DFT results

Formula  Space group  Functional  Lattice constant a [Å]  Lattice constant b [Å]  Lattice constant c [Å]  Density [g/cm³]  Mean distance to the nearest neighbour [Å]  Β of the conventional cell [°]
ordered Ga0.5In0.5As0.5Sb0.5  C2/m, monoclinic  PBEsol  5.940  5.637  6.097  7.048  2.818  118.4